First-principles data

Formula	Theory	Remark	n-SBH [eV]	p-SBH [eV]
Tl(0001)/monolayer SnSe	r2SCAN+rVV10 with HSE06 band edges	this method failed a lab check: a barrier's change between two contacts, against spectra	0.441	1.10